First-principles data

Q: What does GFN1-xTB (tight binding) give for SSe₄TeW₃ (Cm) (remark: doubtful: it relaxed to a cell whose proportions differ from the given one's by over 8%)?
A: The CBM effective mass is 0.49 mₑ.

Task: estimate the DFT (PBEsol) result for SnTiO3 (P21/m) (remark: doubtful).
Answer: CBM effective mass 3.65 mₑ